DFT results

r²SCAN, for the best-conducting or the mean polarisation run on cubic Ba4Ge (No. 221) (remark: above a zero of ε1 at 0.19 eV that is too damped to count) finished: first plasmon energy Ep (best-conducting or mean polarisation) = 3.66 eV
r²SCAN, for the best-conducting or the mean polarisation run on cubic Rb4Au3 (No. 220) (remark: above a zero of ε1 at 0.77 eV that is too damped to count) finished: first plasmon energy Ep (best-conducting or mean polarisation) = 1.31 eV
r²SCAN, for the best-conducting or the mean polarisation run on trigonal Nb2CSe2 (No. 164) (remark: above a zero of ε1 at 0.71 eV that is too damped to count) finished: first plasmon energy Ep (best-conducting or mean polarisation) = 21.77 eV
r²SCAN, for the best-conducting or the mean polarisation run on Ca3Ni4In4 (I-43m), wavelength: 633, thickness: 10 finished: first plasmon energy Ep (best-conducting or mean polarisation) = 11.75 eV
PBEsol, for the best-conducting or the mean polarisation run on tetragonal CaPdCuGe2 (No. 119), wavelength: 633, thickness: 10 (remark: above a zero of ε1 at 3.50 eV that is too damped to count) finished: first plasmon energy Ep (best-conducting or mean polarisation) = 14.45 eV
PBEsol, for the best-conducting or the mean polarisation run on rutile-type ruthenium dioxide, wavelength: 633, thickness: 200 finished: first plasmon energy Ep (best-conducting or mean polarisation) = 2.19 eV
r²SCAN, for the best-conducting or the mean polarisation run on cubic LiMgAgSn (No. 216) (remark: above a zero of ε1 at 0.94 eV that is too damped to count) finished: first plasmon energy Ep (best-conducting or mean polarisation) = 12.51 eV
r²SCAN+rVV10, for the best-conducting or the mean polarisation run on orthorhombic PtBr2F (No. 71) finished: first plasmon energy Ep (best-conducting or mean polarisation) = 3.26 eV